Calculated properties

An In atom (bonded to 5 O; 3.22 Å from the defect) at interstitial H (charge -1; as H on metal; nearest metals Ga at 1.7 Å, In at 2.0 Å, In at 2.4 Å, In at 3.2 Å and Ga at 3.4 Å) in low-density amorphous InGaZnO4 (4.75 g/cm³) was studied in r2SCAN meta-GGA (remark: not checked against measurements; a learned potential made the glass; usually not the lowest form at this charge; without the cell's charged background, about 0.2 eV higher per unit of positive charge; with the core hole its sign may differ), where its In 1s binding energy shift without final-state effects, relative to the In average in the defect-free film equals -0.25 eV and its defect-induced initial-state shift in the In 1s binding energy of the same atom equals -0.12 eV.